Stillinger-Weber (force field) run on ordered HgSe0.75Te0.25 (R3m), (0001) in-plane biaxial strain of -2% finished: volume = 29 Å³/atom